First-principles data

## GaHfS (P4/nmm)
r2SCAN results
field gradient Vzz (Ga): -10.9 ×10²¹ V/m²
field gradient's asymmetry (Ga): 0.00
quadrupole coupling size (Ga): 45.1 MHz
highest NQR line (Ga): 22.5 MHz
field gradient Vzz (Hf): -5.26 ×10²¹ V/m²
field gradient's asymmetry (Hf): 0.00

## Cs3AuGe4 (Pmmn)
r2SCAN results
mean Bader charge (Cs): 0.74 e
mean Bader charge (Au): -0.72 e
mean Bader charge (Ge): -0.38 e